Relaxed structures from a DFT study of an ordered monolayer of the phosphonic acid C6H2F5O3P (R-PO(OH)2 → RPO3H* + H*, R = pentafluorophenyl, H* on a surface anion) on bare GaN(10-10)

They can include metastable forms, forms that only their symmetry keeps from distorting, and reference structures, such as a clean host or a free molecule. Many lattices were held, and may come from another functional. Learned potentials proposed many of the starting structures, and made any amorphous part.

A slab (12 C, 10 F, 24 Ga, 4 H, 24 N, 6 O and 2 P atoms), relaxed in rev-vdW-DF2 with the first 24 atoms held:
82
Lattice="-8.053 1.5158 0 -0.3234 -6.0632 0 0 0 36" pbc="T T F"
N -2.652 -5.104 1
N -7.912 -2.072 1
N -5.12 -0.557 1
Ga -7.057 -3.647 1.248
Ga -4.265 -2.131 1.248
Ga -1.473 -0.616 1.248
Ga -1.551 -3.802 1.797
Ga -6.812 -0.77 1.797
Ga -4.02 0.746 1.797
N -5.271 -3.609 1.881
N -2.479 -2.093 1.881
N -7.74 0.939 1.881
N -1.259 -4.341 3.729
N -6.519 -1.309 3.729
N -3.727 0.207 3.729
Ga -0.334 -6.043 3.779
Ga -5.595 -3.012 3.779
Ga -2.803 -1.496 3.779
Ga -2.953 -4.549 4.622
N -6.677 -4.348 4.649
N -3.885 -2.832 4.649
Ga -8.214 -1.517 4.622
N -1.093 -1.316 4.649
Ga -5.422 -0.001 4.622
N -2.65 -5.097 6.498
Ga -6.984 -3.778 6.509
Ga -4.197 -2.269 6.507
N -7.916 -2.062 6.506
Ga -1.396 -0.751 6.508
N -5.129 -0.554 6.484
Ga -4.36 -5.303 7.406
Ga -1.557 -3.789 7.441
N -5.289 -3.581 7.445
N -2.49 -2.077 7.42
Ga -6.815 -0.75 7.434
N -7.751 0.971 7.439
N -3.743 0.184 9.235
Ga -8.369 -4.516 9.291
N -1.252 -4.331 9.335
Ga -5.601 -3.022 9.302
Ga -2.802 -1.509 9.256
N -6.507 -1.309 9.295
N -3.87 -2.866 10.132
N -1.091 -1.303 10.114
Ga -2.983 -4.583 10.18
N -6.66 -4.373 10.181
Ga -8.204 -1.471 10.218
Ga -5.414 -0.002 10.225
H -3.933 -2.569 11.123
H -1.248 -1.051 11.108
H -6.945 -4.133 11.164
O -3.145 -5.148 11.949
O -7.76 -1.494 12.028
O -4.968 -0.425 11.997
O -8.252 -3.943 12.428
O -2.756 -1.595 12.421
P -3.53 -0.308 12.589
P -0.247 -4.087 13.027
F -5.38 -3.12 13.185
H -2.062 -2.779 13.177
O -1.634 -3.62 13.561
C -5.898 -2.778 14.396
C -3.673 0.022 14.364
F -6.038 0.43 14.369
C -7.258 -2.479 14.512
F -1.335 -0.415 14.61
C -4.867 0.307 15.033
C -2.524 -0.105 15.163
F -3.716 -3.023 15.33
C -5.033 -2.768 15.481
C -7.725 -2.18 15.8
F -0.959 -3.383 16.055
C -4.916 0.464 16.417
C -2.546 0.065 16.543
C -5.536 -2.492 16.751
C -6.883 -2.2 16.914
F -6.095 0.719 17.031
C -3.754 0.353 17.177
F -1.417 -0.057 17.265
F -4.708 -2.512 17.815
F -7.367 -1.927 18.139
F -3.802 0.509 18.508

A slab (12 C, 10 F, 24 Ga, 4 H, 24 N, 6 O and 2 P atoms), relaxed in rev-vdW-DF2 with the first 24 atoms held:
82
Lattice="-8.053 1.5158 0 -0.3234 -6.0632 0 0 0 36" pbc="T T F"
N -2.652 -5.104 1
N -7.912 -2.072 1
N -5.12 -0.557 1
Ga -7.057 -3.647 1.248
Ga -4.265 -2.131 1.248
Ga -1.473 -0.616 1.248
Ga -1.551 -3.802 1.797
Ga -6.812 -0.77 1.797
Ga -4.02 0.746 1.797
N -5.271 -3.609 1.881
N -2.479 -2.093 1.881
N -7.74 0.939 1.881
N -1.259 -4.341 3.729
N -6.519 -1.309 3.729
N -3.727 0.207 3.729
Ga -0.334 -6.043 3.779
Ga -5.595 -3.012 3.779
Ga -2.803 -1.496 3.779
Ga -2.953 -4.549 4.622
N -6.677 -4.348 4.649
N -3.885 -2.832 4.649
Ga -8.214 -1.517 4.622
N -1.093 -1.316 4.649
Ga -5.422 -0.001 4.622
N -2.663 -5.099 6.492
Ga -6.981 -3.784 6.51
Ga -4.195 -2.265 6.51
N -7.909 -2.066 6.494
Ga -1.402 -0.748 6.501
N -5.123 -0.546 6.508
Ga -4.352 -5.295 7.442
Ga -1.562 -3.784 7.405
N -5.289 -3.577 7.45
N -2.491 -2.063 7.424
Ga -6.819 -0.758 7.439
N -7.753 0.956 7.422
N -1.256 -4.354 9.239
Ga -0.338 -6.057 9.262
Ga -5.595 -3.003 9.307
Ga -2.804 -1.506 9.273
N -6.522 -1.3 9.33
N -3.722 0.201 9.313
N -6.686 -4.345 10.132
N -3.867 -2.865 10.114
N -1.097 -1.334 10.138
Ga -2.935 -4.545 10.2
Ga -0.198 -3.033 10.18
Ga -5.428 0.039 10.224
H -6.909 -4.157 11.129
H -3.868 -2.574 11.12
H -1.173 -1.041 11.136
O -2.506 -4.673 12.018
O -8.234 -2.063 11.981
O -5.256 -0.059 12.075
O -0.074 -0.008 12.401
P -1.062 -4.748 12.601
H -6.662 -2.212 12.578
O -3.318 -1.683 12.595
O -5.697 -2.464 12.683
P -4.701 -1.239 12.922
F -8.058 -0.695 14.203
F -6.172 -4.668 14.29
C -1.175 -4.308 14.361
C -4.909 -0.778 14.66
F -1.987 -0.295 14.765
C -0.643 -3.146 14.935
C -5.422 0.437 15.129
C -1.781 -5.211 15.243
F -4.009 -2.907 15.254
C -4.532 -1.714 15.632
C -0.726 -2.898 16.305
C -5.545 0.705 16.491
C -1.877 -4.982 16.611
F -0.2 -1.765 16.822
F -6.407 -4.188 16.902
C -4.646 -1.47 16.994
C -1.342 -3.814 17.149
C -5.158 -0.247 17.429
F -2.16 0.191 17.424
F -4.233 -2.387 17.894
F -1.417 -3.579 18.468
F -5.277 0.006 18.741

A slab (12 C, 10 F, 24 Ga, 4 H, 24 N, 6 O and 2 P atoms), relaxed in rev-vdW-DF2 with the first 24 atoms held:
82
Lattice="8.3763 4.5474 0 -2.4687 4.5474 0 0 0 36" pbc="T T F"
N 0.464 2.475 1
N 3.256 3.991 1
N 6.048 5.507 1
Ga 1.319 0.9 1.248
Ga 4.111 2.416 1.248
Ga 6.903 3.932 1.248
Ga -1.228 2.262 1.797
Ga 1.564 3.777 1.797
Ga 4.356 5.293 1.797
N -2.155 3.97 1.881
N 0.637 5.486 1.881
N 3.429 7.002 1.881
N -0.935 1.723 3.729
N 1.857 3.239 3.729
N 4.649 4.754 3.729
Ga -0.011 0.02 3.779
Ga 2.781 1.536 3.779
Ga 5.573 3.052 3.779
Ga 0.163 3.03 4.622
Ga 2.955 4.546 4.622
N -0.769 4.747 4.649
Ga 5.747 6.062 4.622
N 2.023 6.263 4.649
N 4.815 7.778 4.649
Ga 1.397 0.767 6.515
Ga 4.183 2.279 6.509
N 0.464 2.485 6.511
Ga 6.974 3.797 6.5
N 3.248 3.992 6.492
N 6.048 5.512 6.488
Ga 1.563 3.798 7.446
Ga 4.349 5.304 7.409
Ga 7.134 6.823 7.429
N 3.419 7.022 7.425
N 6.201 8.54 7.423
N 0.628 5.517 7.453
N 4.659 4.741 9.248
Ga 2.793 1.54 9.311
Ga 5.589 3.04 9.271
N 1.877 3.247 9.327
Ga 8.356 4.561 9.267
N 7.429 6.259 9.299
N -0.773 4.734 10.088
N 4.834 7.765 10.149
Ga 0.143 3.05 10.178
Ga 2.989 4.566 10.219
Ga 5.728 6.057 10.205
N 2.045 6.245 10.165
H -1 4.887 11.097
H 4.649 8.003 11.145
H 2.015 6.554 11.159
O 0.17 2.93 12.029
O 3.442 4.255 12.03
O 5.679 5.516 11.982
O 3.123 7.546 12.487
O 0.339 0.408 12.566
H 2.715 2.823 12.606
P 4.923 4.328 12.637
O 2.357 1.889 12.691
P 0.777 1.789 12.893
F 1.531 4.381 14.237
F 5.521 7.006 14.189
C 4.696 4.768 14.384
C 0.446 2.297 14.599
F 3.937 2.55 14.827
C 4.984 6.025 14.933
C 0.888 3.535 15.073
F 7.657 4.842 15.118
C 4.242 3.788 15.277
C -0.201 1.467 15.517
C 4.803 6.285 16.294
C 0.723 3.923 16.398
C 4.044 4.033 16.632
F 1.187 5.107 16.84
F 5.141 7.473 16.836
C -0.364 1.824 16.855
C 4.322 5.294 17.141
C 0.098 3.059 17.296
F 3.556 3.081 17.454
F 7.388 5.548 17.722
F 4.143 5.552 18.445
F -0.059 3.423 18.577

A slab (12 C, 10 F, 24 Ga, 4 H, 24 N, 6 O and 2 P atoms), relaxed in rev-vdW-DF2 with the first 24 atoms held:
82
Lattice="-8.053 1.5158 0 -0.3234 -6.0632 0 0 0 36" pbc="T T F"
N -2.652 -5.104 1
N -7.912 -2.072 1
N -5.12 -0.557 1
Ga -7.057 -3.647 1.248
Ga -4.265 -2.131 1.248
Ga -1.473 -0.616 1.248
Ga -1.551 -3.802 1.797
Ga -6.812 -0.77 1.797
Ga -4.02 0.746 1.797
N -5.271 -3.609 1.881
N -2.479 -2.093 1.881
N -7.74 0.939 1.881
N -1.259 -4.341 3.729
N -6.519 -1.309 3.729
N -3.727 0.207 3.729
Ga -0.334 -6.043 3.779
Ga -5.595 -3.012 3.779
Ga -2.803 -1.496 3.779
Ga -2.953 -4.549 4.622
N -6.677 -4.348 4.649
N -3.885 -2.832 4.649
Ga -8.214 -1.517 4.622
N -1.093 -1.316 4.649
Ga -5.422 -0.001 4.622
N -2.657 -5.098 6.494
Ga -6.985 -3.779 6.504
Ga -4.191 -2.265 6.508
N -7.926 -2.069 6.491
Ga -1.403 -0.748 6.507
N -5.116 -0.546 6.501
Ga -1.573 -3.787 7.441
N -5.28 -3.595 7.427
N -2.495 -2.061 7.438
Ga -6.825 -0.754 7.403
N -7.752 0.967 7.429
Ga -4.333 -5.307 7.456
N -6.52 -1.329 9.242
Ga -0.354 -6.02 9.261
N -1.304 -4.34 9.293
Ga -5.579 -3.027 9.262
Ga -2.795 -1.502 9.293
N -3.711 0.209 9.337
N -6.682 -4.361 10.144
N -1.052 -1.342 10.128
N -3.88 -2.847 10.156
Ga -8.198 -1.535 10.16
Ga -5.456 -0.013 10.184
Ga -3.001 -4.549 10.411
H -6.8 -4.057 11.122
H -4.101 -2.496 11.1
H -1.254 -1.03 11.091
O -5.366 -0.873 11.886
O -1.906 -4.74 11.994
O -7.838 -1.96 11.987
O -4.429 -4.831 12.151
O -2.887 -1.026 12.21
P -4.14 -0.223 12.598
F -7.611 1.008 12.756
P -1.014 -3.85 12.858
H -2.277 -1.89 12.924
O -1.689 -2.64 13.511
F -5.307 -2.626 14.047
C -7.774 1.439 14.033
C -0.505 -4.847 14.276
C -4.256 -0.509 14.385
F -7.113 -0.717 14.744
F -3.466 -4.532 14.913
C -4.737 -1.729 14.877
C -7.484 0.539 15.045
C -3.674 0.354 15.316
C -0.645 -4.481 15.626
F -1.13 -3.284 16.009
C -4.697 -2.047 16.229
C -7.587 0.942 16.373
C -0.297 -5.347 16.663
F -5.263 -3.188 16.681
C -3.585 0.042 16.672
C -4.109 -1.165 17.133
F -7.258 0.095 17.363
F -3.319 -5.169 17.535
F -0.39 -4.945 17.942
F -4.059 -1.47 18.438

A slab (6 C, 5 F, 16 Ga, 2 H, 16 N, 3 O and 1 P atoms), relaxed in rev-vdW-DF2 with the first 16 atoms held:
49
Lattice="0.3234 6.0632 0 -5.2608 3.0316 0 0 0 36" pbc="T T F"
N -4.797 5.507 1
N -2.005 7.022 1
Ga -3.942 3.932 1.248
Ga -1.15 5.448 1.248
Ga -1.228 2.262 1.797
Ga -3.697 6.809 1.797
N -2.155 3.97 1.881
N -4.624 8.518 1.881
N -0.935 1.723 3.729
N -3.404 6.27 3.729
Ga -0.011 0.02 3.779
Ga -2.48 4.567 3.779
N -3.561 3.231 4.649
N -0.769 4.747 4.649
Ga -5.098 6.062 4.622
Ga -2.306 7.578 4.622
Ga -3.869 3.796 6.511
Ga -1.075 5.313 6.512
N -4.805 5.509 6.49
N -2.003 7.03 6.491
Ga -1.23 2.267 7.439
N -2.163 3.984 7.435
Ga -3.708 6.829 7.402
N -4.641 8.551 7.456
N -3.401 6.261 9.222
Ga -0.007 0.015 9.319
N -0.931 1.718 9.321
Ga -2.474 4.558 9.272
N -3.542 3.213 10.177
N -0.765 4.722 10.173
Ga -5.072 6.07 10.199
Ga -2.327 7.558 10.195
H -3.615 3.508 11.171
H -0.969 4.951 11.165
O -4.559 5.692 11.931
O -2.26 6.886 11.91
P -3.159 5.816 12.641
O -2.474 4.498 12.771
F -4.583 8.418 12.921
C -4.225 7.896 14.125
C -3.562 6.664 14.19
F -0.244 0.725 15.153
C -4.538 8.637 15.255
C -3.216 6.199 15.46
F -2.573 5.02 15.621
C -4.174 8.147 16.51
C -3.511 6.926 16.614
F -4.788 2.791 17.615
F -3.158 6.455 17.826

A slab (6 C, 5 F, 16 Ga, 2 H, 16 N, 3 O and 1 P atoms), relaxed in rev-vdW-DF2 with the first 16 atoms held:
49
Lattice="5.5842 3.0316 0 -2.4687 4.5474 0 0 0 36" pbc="T T F"
N 0.464 2.475 1
N 3.256 3.991 1
Ga 1.319 0.9 1.248
Ga 4.111 2.416 1.248
Ga -1.228 2.262 1.797
Ga 1.564 3.777 1.797
N -2.155 3.97 1.881
N 0.637 5.486 1.881
N -0.935 1.723 3.729
N 1.857 3.239 3.729
Ga -0.011 0.02 3.779
Ga 2.781 1.536 3.779
Ga 0.163 3.03 4.622
Ga 2.955 4.546 4.622
N -0.769 4.747 4.649
N 2.023 6.263 4.649
Ga 1.4 0.77 6.511
Ga 4.176 2.277 6.511
N 0.473 2.487 6.492
N 3.241 3.99 6.492
Ga -1.234 2.274 7.391
Ga 1.555 3.793 7.449
N -2.166 3.991 7.417
N 0.621 5.515 7.471
N -0.928 1.713 9.217
Ga -0.005 0.01 9.255
Ga 2.781 1.537 9.332
N 1.855 3.241 9.33
Ga 0.132 3.016 10.195
Ga 2.984 4.564 10.193
N -0.77 4.725 10.173
N 2.041 6.253 10.17
H -1.02 4.922 11.165
H 2.016 6.568 11.163
O 0.175 2.403 11.937
O 3.472 4.221 11.938
P -0.692 1.285 12.617
O 3.123 7.538 12.604
F 0.174 3.954 14.112
C 4.474 4.956 14.256
F 3.142 3.006 14.598
C -0.74 3.185 14.74
C 3.532 4.237 15.007
C -1.32 3.724 15.887
C 2.941 4.753 16.154
F -0.975 4.957 16.31
C 3.304 6.029 16.587
F 2.023 4.042 16.839
F 2.731 6.557 17.684

A slab (6 C, 5 F, 16 Ga, 2 H, 16 N, 3 O and 1 P atoms), relaxed in rev-vdW-DF2 with the first 16 atoms held:
49
Lattice="5.5842 3.0316 0 -2.4687 4.5474 0 0 0 36" pbc="T T F"
N 0.464 2.475 1
N 3.256 3.991 1
Ga 1.319 0.9 1.248
Ga 4.111 2.416 1.248
Ga -1.228 2.262 1.797
Ga 1.564 3.777 1.797
N -2.155 3.97 1.881
N 0.637 5.486 1.881
N -0.935 1.723 3.729
N 1.857 3.239 3.729
Ga -0.011 0.02 3.779
Ga 2.781 1.536 3.779
Ga 0.163 3.03 4.622
Ga 2.955 4.546 4.622
N -0.769 4.747 4.649
N 2.023 6.263 4.649
Ga 1.396 0.768 6.511
Ga 4.18 2.279 6.512
N 0.472 2.487 6.489
N 3.242 3.991 6.49
Ga -1.235 2.276 7.394
Ga 1.556 3.791 7.443
N -2.167 3.993 7.427
N 0.622 5.512 7.465
N -0.931 1.718 9.215
Ga 2.784 1.53 9.321
Ga 5.575 3.047 9.272
N 1.857 3.234 9.323
Ga 0.145 3.01 10.2
Ga 2.98 4.547 10.198
N -0.765 4.725 10.18
N 2.039 6.244 10.178
H -0.989 4.964 11.165
H 1.966 6.564 11.163
O 0.234 2.261 11.91
O 3.586 4.046 11.891
P 4.426 5.163 12.651
O 3.689 6.463 12.713
F 1.589 1.355 14.042
C 4.779 4.373 14.234
F 2.425 4.284 14.615
C 0.467 0.973 14.685
C 3.68 3.938 14.989
C -1.834 4.713 15.807
C 3.823 3.134 16.114
F -0.6 4.329 16.192
C 2.635 7.299 16.514
F 2.745 2.723 16.811
F 2.795 6.502 17.586

A slab (12 C, 10 F, 40 Ga, 4 H, 40 N, 6 O and 2 P atoms), relaxed in rev-vdW-DF2 with the first 40 atoms held:
114
Lattice="-13.6372 -1.5158 0 -0.3234 -6.0632 0 0 0 36" pbc="T T F"
N -5.444 -6.62 1
N -13.497 -5.104 1
N -2.652 -5.104 1
N -10.705 -3.588 1
N -7.912 -2.072 1
Ga -12.642 -6.679 1.248
Ga -9.85 -5.163 1.248
Ga -7.057 -3.647 1.248
Ga -4.265 -2.131 1.248
Ga -1.473 -0.616 1.248
Ga -4.343 -5.317 1.797
Ga -12.396 -3.802 1.797
Ga -1.551 -3.802 1.797
Ga -9.604 -2.286 1.797
Ga -6.812 -0.77 1.797
N -10.855 -6.64 1.881
N -8.063 -5.125 1.881
N -5.271 -3.609 1.881
N -13.324 -2.093 1.881
N -2.479 -2.093 1.881
N -4.051 -5.856 3.729
N -12.104 -4.341 3.729
N -1.259 -4.341 3.729
N -9.312 -2.825 3.729
N -6.519 -1.309 3.729
Ga -11.179 -6.043 3.779
Ga -0.334 -6.043 3.779
Ga -8.387 -4.527 3.779
Ga -5.595 -3.012 3.779
Ga -2.803 -1.496 3.779
N -12.261 -7.38 4.649
Ga -5.745 -6.065 4.622
N -9.469 -5.864 4.649
Ga -2.953 -4.549 4.622
N -6.677 -4.348 4.649
Ga -11.006 -3.033 4.622
Ga -0.161 -3.033 4.622
N -3.885 -2.832 4.649
Ga -8.214 -1.517 4.622
N -1.093 -1.316 4.649
Ga -12.563 -6.829 6.53
N -5.439 -6.612 6.486
Ga -9.781 -5.291 6.51
N -13.492 -5.109 6.488
N -2.66 -5.098 6.49
Ga -6.978 -3.783 6.509
N -10.714 -3.576 6.515
Ga -4.189 -2.268 6.509
N -7.915 -2.072 6.485
Ga -1.4 -0.747 6.511
Ga -7.141 -6.814 7.39
Ga -4.346 -5.306 7.432
N -8.077 -5.096 7.435
Ga -12.429 -3.794 7.427
Ga -1.556 -3.788 7.41
N -5.281 -3.589 7.444
Ga -9.605 -2.253 7.412
N -13.35 -2.079 7.446
N -2.494 -2.066 7.438
N -10.852 -6.601 7.453
N -1.257 -4.335 9.234
N -6.519 -1.306 9.212
Ga -13.947 -7.545 9.338
N -4.045 -5.866 9.306
Ga -8.373 -4.561 9.286
N -12.119 -4.375 9.333
Ga -5.593 -3.005 9.286
N -9.286 -2.849 9.31
Ga -2.786 -1.507 9.29
Ga -11.196 -6.081 9.351
Ga -11.085 -2.908 9.957
N -12.26 -7.387 10.168
Ga -5.749 -6.08 10.186
N -9.449 -5.888 10.196
Ga -2.938 -4.544 10.186
N -6.661 -4.366 10.165
N -3.881 -2.845 10.166
Ga -8.179 -1.523 10.192
N -1.086 -1.332 10.183
Ga -0.191 -3.061 10.253
H -9.508 -5.629 11.196
H -6.837 -4.098 11.15
H -4 -2.555 11.154
H -1.268 -1.047 11.162
O -2.394 -4.994 11.902
O -7.612 -2.008 11.902
O -5.365 -0.776 11.885
O -13.831 -5.204 12.007
P -1.583 -3.908 12.732
P -6.728 -0.933 12.678
F -5.372 -3.608 12.768
O -7.772 -5.709 12.887
F -13.473 -2.015 12.872
O -2.347 -2.651 12.965
C -5.577 -3.085 14.006
C -0.25 -0.061 14.087
C -1.176 -4.868 14.218
C -6.197 -1.838 14.152
F -4.545 -5.033 14.905
F -13.1 -3.631 14.996
C -5.136 -3.833 15.087
C -13.683 -2.426 15.167
C -1.552 -4.485 15.508
C -6.335 -1.352 15.455
F -7.225 -6.213 15.694
F -2.139 -3.288 15.74
C -5.296 -3.325 16.375
C -0.449 -0.504 16.438
C -1.359 -5.315 16.611
C -5.891 -2.078 16.56
F -4.869 -4.034 17.432
F -0.262 -1.315 17.493
F -1.739 -4.917 17.841
F -6.033 -1.581 17.804

A slab (12 C, 10 F, 40 Ga, 4 H, 40 N, 6 O and 2 P atoms), relaxed in rev-vdW-DF2 with the first 40 atoms held:
114
Lattice="-13.6372 -1.5158 0 -0.3234 -6.0632 0 0 0 36" pbc="T T F"
N -5.444 -6.62 1
N -13.497 -5.104 1
N -2.652 -5.104 1
N -10.705 -3.588 1
N -7.912 -2.072 1
Ga -12.642 -6.679 1.248
Ga -9.85 -5.163 1.248
Ga -7.057 -3.647 1.248
Ga -4.265 -2.131 1.248
Ga -1.473 -0.616 1.248
Ga -4.343 -5.317 1.797
Ga -12.396 -3.802 1.797
Ga -1.551 -3.802 1.797
Ga -9.604 -2.286 1.797
Ga -6.812 -0.77 1.797
N -10.855 -6.64 1.881
N -8.063 -5.125 1.881
N -5.271 -3.609 1.881
N -13.324 -2.093 1.881
N -2.479 -2.093 1.881
N -4.051 -5.856 3.729
N -12.104 -4.341 3.729
N -1.259 -4.341 3.729
N -9.312 -2.825 3.729
N -6.519 -1.309 3.729
Ga -11.179 -6.043 3.779
Ga -0.334 -6.043 3.779
Ga -8.387 -4.527 3.779
Ga -5.595 -3.012 3.779
Ga -2.803 -1.496 3.779
N -12.261 -7.38 4.649
Ga -5.745 -6.065 4.622
N -9.469 -5.864 4.649
Ga -2.953 -4.549 4.622
N -6.677 -4.348 4.649
Ga -11.006 -3.033 4.622
Ga -0.161 -3.033 4.622
N -3.885 -2.832 4.649
Ga -8.214 -1.517 4.622
N -1.093 -1.316 4.649
Ga -12.569 -6.804 6.51
N -5.454 -6.615 6.488
Ga -9.771 -5.299 6.507
N -13.505 -5.091 6.514
N -2.651 -5.109 6.488
Ga -6.976 -3.783 6.512
N -10.707 -3.586 6.487
Ga -4.195 -2.265 6.512
N -7.91 -2.066 6.489
Ga -1.397 -0.764 6.524
N -10.867 -6.606 7.449
Ga -4.353 -5.304 7.413
N -8.072 -5.109 7.431
Ga -12.399 -3.767 7.412
Ga -1.585 -3.793 7.425
Ga -9.612 -2.264 7.395
N -13.32 -2.052 7.437
N -2.506 -2.08 7.434
Ga -6.813 -0.764 7.435
N -5.287 -3.579 7.455
N -4.055 -5.867 9.232
N -9.315 -2.832 9.221
Ga -11.163 -6.05 9.3
Ga -8.379 -4.534 9.265
N -1.279 -4.372 9.328
N -12.078 -4.346 9.318
Ga -5.573 -3.016 9.321
Ga -2.776 -1.498 9.325
N -6.516 -1.317 9.312
Ga -0.036 -0.011 9.323
Ga -0.246 -2.905 9.958
N -1.089 -1.318 10.141
N -12.255 -7.382 10.181
Ga -5.728 -6.052 10.193
N -9.447 -5.88 10.174
N -6.68 -4.363 10.16
Ga -10.977 -3.008 10.192
N -3.86 -2.859 10.2
Ga -8.226 -1.536 10.184
Ga -2.991 -4.6 10.255
H -12.385 -7.136 11.174
H -9.503 -5.585 11.171
H -6.869 -4.133 11.153
H -3.953 -2.557 11.192
O -5.3 -6.42 11.937
O -8.207 -2.213 11.902
O -2.993 -5.257 11.977
O -10.549 -3.315 11.968
P -9.122 -3.254 12.646
P -3.931 -6.291 12.718
O -8.496 -4.601 12.761
F -5.307 -3.634 12.781
F -10.843 -6.696 12.99
O -3.003 -1.554 12.991
C -5.021 -4.095 14.03
C -4.408 -5.342 14.195
C -9.424 -2.383 14.207
C -10.036 -1.125 14.168
F -5.972 -2.087 14.891
C -5.373 -3.281 15.096
F -11.096 -5.178 15.206
C -10.5 -6.385 15.29
C -4.177 -5.755 15.51
C -8.962 -2.816 15.452
F -8.353 -4.015 15.591
F -3.275 -0.883 15.78
C -5.12 -3.718 16.395
C -10.016 -6.843 16.516
C -4.528 -4.961 16.604
C -9.089 -2.033 16.599
F -5.462 -2.943 17.44
F -10.142 -6.079 17.613
F -8.628 -2.478 17.782
F -4.294 -5.387 17.862

A slab (12 C, 10 F, 40 Ga, 4 H, 40 N, 6 O and 2 P atoms), relaxed in rev-vdW-DF2 with the first 40 atoms held:
114
Lattice="-2.1454 10.6106 0 -8.053 1.5158 0 0 0 36" pbc="T T F"
N -2.328 0.959 1
N -7.589 3.991 1
N -4.797 5.507 1
N -2.005 7.022 1
N -7.266 10.054 1
Ga -6.734 2.416 1.248
Ga -3.942 3.932 1.248
Ga -1.15 5.448 1.248
Ga -6.411 8.479 1.248
Ga -3.619 9.995 1.248
Ga -1.228 2.262 1.797
Ga -6.489 5.293 1.797
Ga -3.697 6.809 1.797
Ga -8.957 9.841 1.797
Ga -6.165 11.357 1.797
N -4.948 2.455 1.881
N -2.155 3.97 1.881
N -7.416 7.002 1.881
N -4.624 8.518 1.881
N -9.885 11.549 1.881
N -0.935 1.723 3.729
N -6.196 4.754 3.729
N -3.404 6.27 3.729
N -8.665 9.302 3.729
N -5.873 10.818 3.729
Ga -0.011 0.02 3.779
Ga -5.272 3.052 3.779
Ga -2.48 4.567 3.779
Ga -7.74 7.599 3.779
Ga -4.948 9.115 3.779
Ga -2.63 1.514 4.622
N -6.354 1.715 4.649
N -3.561 3.231 4.649
Ga -7.89 4.546 4.622
Ga -5.098 6.062 4.622
N -8.822 6.263 4.649
Ga -2.306 7.578 4.622
N -6.03 7.778 4.649
N -3.238 9.294 4.649
Ga -7.567 10.609 4.622
N -2.327 0.959 6.485
Ga -6.666 2.276 6.515
Ga -3.869 3.798 6.508
N -7.595 3.996 6.507
N -4.8 5.512 6.487
Ga -9.124 6.823 6.524
N -1.995 7.031 6.492
Ga -6.339 8.349 6.509
Ga -3.537 9.856 6.513
N -7.284 10.057 6.494
Ga -1.256 2.278 7.41
N -4.966 2.478 7.433
N -2.182 3.988 7.435
Ga -6.492 5.328 7.406
Ga -3.695 6.827 7.404
N -7.418 7.044 7.447
N -4.633 8.543 7.43
Ga -6.179 11.368 7.396
Ga -8.966 9.844 7.458
N -9.896 11.571 7.469
N -3.402 6.277 9.228
N -5.872 10.813 9.219
N -0.936 1.688 9.31
Ga -5.252 3.024 9.283
Ga -2.452 4.588 9.323
N -6.175 4.73 9.295
Ga -7.762 7.58 9.347
Ga -4.946 9.11 9.273
N -8.681 9.3 9.349
Ga -2.147 10.602 9.326
Ga -7.966 4.68 9.95
Ga -2.653 1.507 10.188
N -6.337 1.695 10.193
N -3.546 3.219 10.156
Ga -5.082 6.071 10.171
N -8.823 6.261 10.152
N -6.016 7.769 10.174
N -3.24 9.271 10.197
Ga -7.538 10.595 10.207
Ga -2.331 7.537 10.259
H -3.735 3.464 11.146
H -6.365 1.969 11.192
H -6.096 8.059 11.168
H -3.464 9.551 11.169
O -2.552 0.774 11.906
O -4.551 5.555 11.874
O -6.947 10.17 11.928
O -2.389 6.927 12.019
P -6.097 11.303 12.645
O -4.664 2.011 12.659
P -3.776 6.656 12.723
F -2.029 4.196 12.876
O -4.587 7.883 12.954
F -3.362 10.491 14.045
C -2.539 4.554 14.08
C -3.343 5.694 14.199
C -5.749 10.648 14.285
F -8.098 10.68 14.693
C -4.478 10.349 14.788
F -1.457 2.647 15.004
C -6.842 10.438 15.136
C -2.243 3.732 15.161
C -3.866 5.961 15.468
F -4.686 7.013 15.677
C -4.305 9.887 16.091
C -2.778 4.03 16.413
C -6.691 9.973 16.437
F -3.073 9.583 16.547
C -3.592 5.149 16.569
C -5.411 9.703 16.916
F -7.765 9.773 17.228
F -2.515 3.232 17.462
F -4.115 5.437 17.776
F -5.247 9.239 18.167
